r2SCAN+rVV10 gives Cm<sub>2</sub>Cu<sub>2</sub>I in P-6m2 a DOS at the Fermi level of 0.44 per eV per atom.

r2SCAN meta-GGA gives rock-salt ZrN in Fm-3m a DOS at the Fermi level of 0.32 per eV per atom.

r2SCAN meta-GGA predicts that ScTiFe<sub>2</sub> in P4/mmm has a DOS at the Fermi level of 0.98 per eV per atom.

r2SCAN meta-GGA predicts that ZrPd<sub>7</sub>Au<sub>4</sub> in P-1 has a DOS at the Fermi level of 0.36 per eV per atom.